Simulation summary

Q: What does GGA-PBEsol give for cubic Sc₄P₃Bi (Pm3̄m, No. 221)?
A: The B0 is 91 GPa.